First-principles data

| formula | symmetry | case | method | result |
|---|---|---|---|---|
| CaLaCrTiO6 | Pc | - | r2SCAN+U | theoretical direct gap E_g^dir 2.49 eV |
| HfZr2Pt4Sb4 | I-42m | at 300 K | DFT (r2SCAN) | lattice contribution to the thermal conductivity along a within one grain of size 100 nm 4.2 W m⁻¹ K⁻¹; lattice contribution to the thermal conductivity along b within one grain of size 100 nm 4.2 W m⁻¹ K⁻¹; phonon thermal conductivity in the c direction inside one 100 nm grain 3.9 W m⁻¹ K⁻¹ |